Computed values

DFT (PBEsol) predicts that a Zn substitutional on Cd in chalcopyrite cadmium tin arsenide [I-42d, No. 122] (on 1 of 8 sublattice sites) has an average bond length at the dopant site (4 nearest neighbors) of 2.498 Å and a change in cell volume per atom of -1.312 %.
r2SCAN meta-GGA predicts that a Sb substitutional on Sn in monoclinic SnGa2CdO6 [C2/c, No. 15] (on 1 of 4 sublattice sites) (remark: doubtful) has a substitutional energy of 1.74 eV.
HISS gives hexagonal Ag3Pd(10-11) [P63/mmc, No. 194] (film thickness 10.1 Å) a WF of 4.33 eV.
mBEEF predicts that an I substitutional on S (site 1 of 2) in monoclinic Pt2SSe2Te [Cm, No. 8] (on 1 of 6 sublattice sites) has a near-Fermi-level density of states (DOS, window half-width ≈ 0.4 eV) of 0.250 states/eV per atom.
DFT (PBEsol) predicts that the (110) surface of Y3ScAg2 [P4/mmm] (5.0 Å film) has a surface formation energy of 1.04 J m-2.
SevenNet-l3i5 (machine-learned potential) predicts that the (11-20) surface of CoCu6Al [R-3m] (8.0 Å film) has a surface formation energy of 1.53 J m-2.
r2SCAN meta-GGA gives orthorhombic LiH2AsOF6 [Imma, No. 74] a unit cell dimension a of 7.408 Å, a lattice constant b of 10.49 Å and a cell parameter along the c axis of 6.132 Å.
MS-B86bl predicts that orthorhombic AlAu2(001) [Pnma, No. 62] (film thickness 4.4 Å) (remark: doubtful) has a near-Fermi-level density of states (DOS, window half-width ≈ 0.2 eV) of 0.510 states/eV per atom.
r2SCAN-L predicts that Hf substituting for Y (next to 5 P and 1 Se) in Y4P3Se [I4/mmm] (1 in 16) (remark: doubtful: it includes the strain energy of another functional's geometry) has a substitutional energy of 1.55 eV.
PBEsol+DMFT gives tetragonal NiPt3Co2 [P4/mmm, No. 123] a maximum long-time d-shell magnetic moment in the paramagnetic phase of 1.456 μB and a maximum instantaneous local moment of a d shell of 1.877 μB.
DFT (PBEsol) predicts that the (010) surface of Cs2SnZn2Te4 [C2/m] (4.5 Å film) has a surface formation energy of 0.23 J m-2.
HSE06 hybrid DFT gives trigonal NaKPH [P3m1, No. 156] an average electron effective mass of 0.29 m₀.
r2SCAN+D4 predicts that a neutral B vacancy in NaSr3Be3B3O9F4 [R3m] (46-atom cell) (remark: doubtful: the run may have ended in a false, metastable or unconverged electronic or spin state) has a net μ_spin per cell of 3 μB.
HSE06 hybrid DFT predicts that the neutral Ar interstitial in trigonal Pt3CaB [P-31m, No. 162] (30-site supercell) has a near-Fermi-level density of states (DOS, window half-width ≈ 0.4 eV) of 0.224 states/eV per atom.
DFT (PBEsol) predicts that rhombohedral AlGa3P3Sb(11-20) [R3m, No. 160] (film thickness 6.0 Å) has a surface formation energy of 0.76 J m-2.
PET-OMat-S (machine-learned potential) predicts that tetragonal GaAlAg4Y6 [I4/mmm, No. 139] has an aggregate shear-wave velocity VS of 2.183 km/s and a ΘD (elastic) of 252.2 K.
HSE03 gives monoclinic NbTa6(100) [C2/m, No. 12] (film thickness 15.4 Å) a near-Fermi-level density of states (DOS, window half-width ≈ 0.2 eV) of 1.099 states/eV per atom.
MACE-MPA-0+D3(BJ) (machine-learned potential) predicts that a neutral missing Ca atom in monoclinic CdCa2I6 [C2/m, No. 12] (vs. pure elements, 27 atoms/cell) has a formation energy E_f of 6.33 eV.
r2SCAN meta-GGA predicts that a neutral native C interstitial in rhombohedral CrRbC2O6 [R-3, No. 148] (40-site supercell) has a net μ_spin per cell of 12 μB and a largest on-site spin moment of 2.578 μB.
optB86b-vdW predicts that tetragonal InAgAu [I4mm, No. 107] has a near-Fermi-level density of states (DOS, window half-width ≈ 0.2 eV) of 0.305 states/eV per atom and an average Fermi velocity of 11.41 10⁵ m/s.
DFT-LDA gives tetragonal Rh5Hf4Sc(110) [P4/mmm, No. 123] (film thickness 4.6 Å) a WF of 3.74 eV.
HSE12 predicts that an Al substitutional on Pt in cubic PtSrBa [F-43m, No. 216] (on 1 of 8 sublattice sites) (remark: doubtful) has a calculated largest gap near EF of 0.213 eV, a calculated E_LUMO − E_HOMO of 0.213 eV, a net μ_spin per cell of 1 μB and a largest on-site spin moment of 0.059 μB.
r2SCAN meta-GGA gives tetragonal gallium monoxide(001) [P41212, No. 92] (film thickness 13.5 Å) a WF of 5.41 eV.
DFT (PBEsol) gives a P substitutional on O in zircon-type gadolinium vanadate (on 1 of 24 sublattice sites) a net μ_spin per cell of 43 μB and a largest on-site spin moment of 6.879 μB.
AM05 gives a Ge substitutional on Si (site 1 of 4) in monoclinic ordered Sn0.2Si0.8C [Cm, No. 8] (on 1 of 12 sublattice sites) (remark: doubtful: it includes the strain energy of another functional's geometry) a substitutional energy of 1.38 eV.
HSE06 hybrid DFT predicts that tetragonal AlRu2Si(110) [P4/mmm, No. 123] (film thickness 4.1 Å) has a calculated bandgap energy of 0.00 eV.
HSE06 hybrid DFT predicts that monoclinic AlCsSe2 [C2/c, No. 15] has a formation enthalpy of -1.35 eV atom⁻¹.
HSE06+D3 gives a sheet of monoclinic Pt3SnS2Se6 [Pm, No. 6] (1L) a ⟨dNN⟩ of 2.463 Å, a thickness t measured between outermost atomic centres of 3.106 Å, a unit cell dimension a of 3.667 Å and a lattice constant b of 12.64 Å.
r2SCAN meta-GGA gives a neutral missing Sb atom in monoclinic In2Au3Sb [C2/m, No. 12] (36-site supercell) (remark: doubtful) a near-Fermi-level density of states (DOS, window half-width ≈ 0.4 eV) of 0.342 states/eV per atom.
GAM predicts that monoclinic KCsO(001) [C2/m, No. 12] (film thickness 13.5 Å) (remark: doubtful: it includes the strain energy of another functional's geometry) has a surface formation energy of 0.12 J m-2.
BEEF-vdW gives a N substitutional on Se (6-fold site) in hexagonal Ti3Se4 [P63/m, No. 176] (on 1 of 16 sublattice sites) (remark: doubtful: it includes the strain energy of another functional's geometry) a substitutional energy of 0.67 eV.
HSE12s predicts that Y2RuNiGa4 [Amm2] has a near-Fermi-level density of states (DOS, window half-width ≈ 0.4 eV) of 0.506 states/eV per atom.